DFT results

Q: What does hybrid DFT (HSE06) give for Tl$_3$LiCl$_6$ [P2$_1$/c]?
A: The theoretical direct band gap is 2.63 eV.